Calculated properties

| formula | symmetry | system | method | remark | direct multiphonon capture cross-section at 300 K (hole capture at charge -3) [cm²] | direct multiphonon capture cross-section at 150 K (hole capture at charge -3) [cm²] | direct multiphonon capture cross-section at 450 K (hole capture at charge -3) [cm²] | direct multiphonon capture coefficient at 300 K (hole capture at charge -3) [cm³/s] | activation energy of the capture cross-section near 300 K (hole capture at charge -3) [eV] |
|---|---|---|---|---|---|---|---|---|---|
| monoclinic HfO<sub>2</sub> | P2<sub>1</sub>/c | Li<sub>Hf</sub> defect, net magnetization 1 μB (q = -2), 0 μB (q = -3) | HSE06 + one-dimensional multiphonon theory | one charge is never the lowest (negative U); the host also self-traps holes; from an extrapolated curve; near or past the s-wave limit, so it only shows fast capture; such values missed their lab check badly, and real capture can be far faster | 3.1e-12 | 6.3e-12 | 2e-12 | 2.1e-05 | -0.03 |